DFT results

electron-attachment-induced cleavage of vapor-phase SiF2Br into neutral SiFBr and the atomic fluorine anion by ωB97M-V//ωB97X-D3(BJ) (remark: not checked against measurements) -> thermochemical threshold energy at 0 K 1.09 eV
F-atom loss on electron ionization of gaseous RuF3(OH) (products: RuF2(OH)⁺ + F + 2 e⁻) by B2GP-PLYP-D3(BJ)//ωB97X-D3(BJ) (remark: not checked against measurements; a ground state's spin is unsure) -> thermochemical threshold energy at 0 K 13.10 eV
Br-atom loss on electron ionization of gaseous PtBr2 (products: PtBr⁺ + Br + 2 e⁻) by ωB97M-V//ωB97X-D3(BJ) (remark: not checked against measurements) -> thermochemical threshold energy at 0 K 12.09 eV
O-atom loss on electron ionization of gaseous SOF4 (products: SF4⁺ + O + 2 e⁻) by CCSD(T)//ωB97X-D3(BJ) (remark: not checked against measurements) -> thermochemical threshold energy at 0 K 15.47 eV
dipolar dissociation (DD) channel e⁻ + SnH2(OH)2 → [OH]⁻ + [SnH2(OH)]⁺ + e⁻ (gas phase) by r²SCAN-D4//ωB97X-D3(BJ) (remark: not checked against measurements) -> thermochemical threshold energy at 0 K 9.75 eV
the gas-phase dissociative ionization e⁻ + AlH3(PH3) → AlH3 + PH3⁺ + 2 e⁻ by ωB97M-V//ωB97X-D3(BJ) (remark: not checked against measurements) -> thermochemical threshold energy at 0 K 10.37 eV
the gas-phase dissociative electron attachment e⁻ + Mo(CO)4(SMe2) → Mo(CO)3(SMe2)⁻ + CO by r²SCAN-D4//ωB97X-D3(BJ) (remark: not checked against measurements) -> thermochemical threshold energy at 0 K 0.63 eV
gas-phase dissociative ionization e⁻ + HfCp2Cl → HfCpCl⁺ + Cp + 2 e⁻ by ωB97M-V//ωB97X-D3(BJ) (remark: not checked against measurements) -> thermochemical threshold energy at 0 K 11.08 eV
gas-phase dissociative electron attachment e⁻ + Si(nPr)(OMe) → Si(nPr)⁻ + OCH3 by r²SCAN-D4//ωB97X-D3(BJ) (remark: not checked against measurements) -> thermochemical threshold energy at 0 K 3.36 eV
the gas-phase dissociative electron attachment e⁻ + FeBr2(CO)2 → FeBr2(CO)⁻ + CO by ωB97M-V//ωB97X-D3(BJ) (remark: not checked against measurements) -> thermochemical threshold energy at 0 K -1.94 eV
the gas-phase dissociative electron attachment e⁻ + HfF2(OH)2 → HfF2(OH) + OH⁻ by CCSD(T)//ωB97X-D3(BJ) (remark: not checked against measurements) -> thermochemical threshold energy at 0 K 3.99 eV
the gas-phase dissociative ionization e⁻ + SiF4(NH3) → SiF3(NH3)⁺ + F + 2 e⁻ by CCSD(T)//ωB97X-D3(BJ) (remark: not checked against measurements) -> thermochemical threshold energy at 0 K 12.35 eV
gas-phase electron-impact dissociative ionization SiHF2I + e⁻ → I⁺ + SiHF2 + 2e⁻ by CCSD(T)//ωB97X-D3(BJ) (remark: not checked against measurements) -> thermochemical threshold energy at 0 K 13.58 eV
gas-phase electron-impact dissociative ionization BiBr3 + e⁻ → Br⁺ + BiBr2 + 2e⁻ by r²SCAN-D4//ωB97X-D3(BJ) (remark: not checked against measurements) -> thermochemical threshold energy at 0 K 14.44 eV
dissociative electron attachment to gas-phase SiH(OH) forming OH⁻ and SiH by B2GP-PLYP-D3(BJ)//ωB97X-D3(BJ) (remark: not checked against measurements) -> thermochemical threshold energy at 0 K 3.34 eV
the gas-phase dissociative ionization e⁻ + WO(NMe2) → WO + NMe2⁺ + 2 e⁻ by r²SCAN-D4//ωB97X-D3(BJ) (remark: not checked against measurements; a ground state's spin is unsure; the ion is taken intact, though it has a lower isomer) -> thermochemical threshold energy at 0 K 12.48 eV